Simulation summary

DFT-r2SCAN gives C GB diffusion in fcc Ir (along the Σ3(112)[1-10] STGB) (remark: this method missed its lab check) a segregation energy from the Ir lattice interior, most stable bulk site as reference (negative = stable segregation) of -1.06 eV.